Computed values

When delafossite AgRhO2 (R-3m) is calculated with r2SCAN+rVV10, the total magnetic moment per atom is 0.00 μB/atom. When the zirconium tantalum nitride Zr4Ta2N3 (P4mm) is calculated with DFT-PBEsol, the total magnetic moment per atom is 0.00 μB/atom. When the cesium potassium calcium fluoride CsKCa2F6 (Imm2) is calculated with r2SCAN0, the total magnetic moment per atom is 0.00 μB/atom. We ran DFT-PBE on the Ca-La-Pt compound Ca4LaPt2 (C2/c) and found that its total magnetic moment per atom is 0.00 μB/atom. When KTl4O2I (P2_1/m) is calculated with r2SCAN+rVV10, the total magnetic moment per atom is 0.00 μB/atom. When C2NS2Cl3 (P-1) is calculated with r2SCAN+D3, the total magnetic moment per atom is 0.00 μB/atom. We ran DFT-r2SCAN on Cs2MgPb (P4/nmm) and found that its total magnetic moment per atom is 0.00 μB/atom. When Cs3FeO(PO4) (Ama2) is calculated with r2SCAN+U, the total magnetic moment per atom is 0.00 μB/atom.